According to r²SCAN+U, RaFe2AmO5 in P4/nmm has a m* of holes parallel to the (001) plane of 18 m_e and a hole effective mass along the c axis of 41 m_e.